Calculated properties

Q: What does PBEsol give for a Ti2VSn(110) slab in P4/mmm, #123 (4.7 Å thick film)?
A: The WF is 4.57 eV.

Task: estimate the PBEsol result for a LaAu3Al3(100) slab in Pmmn, #59 (8.8 Å thick film).
Answer: WF 4.14 eV

Q: What does PBEsol give for a La2CuSi2(010) slab in C2/m, #12 (8.4 Å thick film)?
A: The WF is 3.21 eV.

Q: What does v2-sregTM give for the (001) surface of Ta3Al in Cmcm (9.3 Å film)?
A: The WF is 4.92 eV.

Task: estimate the r²SCAN+rVV10 result for a Ti4CoAl3(010) slab in Cm, #8 (6.0 Å thick film) (remark: doubtful: the cells may differ in a second way, such as a distortion that only some of them made, so their differences needn't come from the stated change).
Answer: WF 3.98 eV

Task: estimate the PBEsol result for an Ag4In(10-11) slab in R-3m, #166 (10.3 Å thick film).
Answer: WF 4.15 eV

Task: estimate the PBEsol result for a KSr2RuO5(010) slab in Immm, #71 (12.2 Å thick film) (remark: not the ground state).
Answer: WF 4.06 eV

Q: What does r²SCAN give for an aluminum diboride(10-11) slab in P6/mmm, #191 (10.2 Å thick film) (remark: doubtful)?
A: The WF is 4.28 eV.